DFT results

the gas-phase ion-pair formation e⁻ + BH3 → BH2⁺ + H⁻ + e⁻ was studied in ωB97M-V//ωB97X-D3(BJ) (remark: not checked against measurements), where its thermochemical onset at 0 K equals 11.92 eV. the gas-phase DEA reaction Nb(O)H + e⁻ → NbO + H⁻ was studied in r2SCAN-D4//ωB97X-D3(BJ) (remark: not checked against measurements), where its thermochemical onset at 0 K equals 1.99 eV. Within PBE0-D3(BJ)//ωB97X-D3(BJ), the gas-phase dissociative electron attachment e⁻ + PhCF3 → C7H5F2 (SMILES F[C](F)c1ccccc1) + F⁻ (parent molecule: trifluoromethylbenzene) (remark: not checked against measurements) is found to have a thermochemical onset at 0 K of 1.63 eV. Within r2SCAN-D4//ωB97X-D3(BJ), the gas-phase dissociative ionization e⁻ + PdOCl → PdO⁺ + Cl + 2 e⁻ (remark: not checked against measurements) is found to have a thermochemical onset at 0 K of 12.26 eV. Within B2GP-PLYP-D3(BJ)//ωB97X-D3(BJ), the CO⁺ + Fe(CO)<sub>3</sub>(PH<sub>3</sub>) + 2e⁻ fragmentation channel of gas-phase Fe(CO)<sub>4</sub>(PH<sub>3</sub>) under electron impact (remark: not checked against measurements; the double hybrid and the other functionals disagree; a ground state's spin is unsure; spin-contaminated) is found to have a thermochemical onset at 0 K of 17.81 eV. the gas-phase dissociative ionization e⁻ + RuCp(SiH3)(CO) → RuCp(SiH3)⁺ (rearranged) + CO + 2 e⁻ was studied in r2SCAN-D4//ωB97X-D3(BJ) (remark: not checked against measurements), where its thermochemical onset at 0 K equals 9.50 eV. Within r2SCAN-D4//ωB97X-D3(BJ), the CaH⁺ + H + 2e⁻ channel in electron ionization of gaseous CaH<sub>2</sub> (remark: not checked against measurements) is found to have a thermochemical onset at 0 K of 8.05 eV. Within ωB97M-V//ωB97X-D3(BJ), the gas-phase ion-pair formation e⁻ + Co(CO)(NO)(OH2) → Co(NO)(OH2)⁻ (as loosely held pieces) + CO⁺ + e⁻ (remark: not checked against measurements; unsure, as CCSD(T) disagrees; spin-contaminated) is found to have a thermochemical onset at 0 K of 14.85 eV. the gas-phase ion-pair formation e⁻ + Mo(NtBu)Cl2 → MoCl2⁻ + NtBu⁺ (rearranged) + e⁻ was studied in r2SCAN-D4//ωB97X-D3(BJ) (remark: not checked against measurements), where its thermochemical onset at 0 K equals 8.42 eV. the gas-phase dissociative electron attachment e⁻ + GeMe2Et → GeMeEt + CH3⁻ was studied in PBE0-D3(BJ)//ωB97X-D3(BJ) (remark: not checked against measurements), where its thermochemical onset at 0 K equals 2.20 eV. Within B2GP-PLYP-D3(BJ)//ωB97X-D3(BJ), the gas-phase ion-pair formation e⁻ + PMe → P⁻ + CH3⁺ + e⁻ (remark: not checked against measurements) is found to have a thermochemical onset at 0 K of 11.77 eV. the gas-phase dissociative electron attachment e⁻ + Hf(CH2SiMe3)Cl3 → Hf(CH2SiMe3)Cl2 + Cl⁻ was studied in B2GP-PLYP-D3(BJ)//ωB97X-D3(BJ) (remark: not checked against measurements), where its thermochemical onset at 0 K equals 1.94 eV. Within B2GP-PLYP-D3(BJ)//ωB97X-D3(BJ), the gas-phase dissociative ionization e⁻ + SiH2(NHtBu)2 → SiH2(NHtBu) + NHtBu⁺ (rearranged) + 2 e⁻ (remark: not checked against measurements) is found to have a thermochemical onset at 0 K of 9.19 eV. Within CCSD(T)//ωB97X-D3(BJ), the SiO⁺ + F + 2e⁻ channel in electron ionization of gaseous SiOF (remark: not checked against measurements) is found to have a thermochemical onset at 0 K of 15.10 eV. the gas-phase dissociative electron attachment e⁻ + SiMe(OEt) → SiMe + OEt⁻ was studied in PBE0-D3(BJ)//ωB97X-D3(BJ) (remark: not checked against measurements), where its thermochemical onset at 0 K equals 2.99 eV. Within PBE0-D3(BJ)//ωB97X-D3(BJ), the gas-phase dissociative electron attachment e⁻ + HfCl3(OtBu) → HfCl3⁻ + OtBu (remark: not checked against measurements) is found to have a thermochemical onset at 0 K of 4.17 eV.